crystal  space group  theory  result
W<sub>3</sub>B<sub>16</sub>  P3m1, no. 156  PBE  density 7.87 g/cm³; energy above competing phases 308 meV/atom; cohesive energy 6.47 eV/atom; states at Fermi level 0.23 per eV per atom
MgCrO4  Cmcm  r2SCAN+U  density 3.22 g/cm³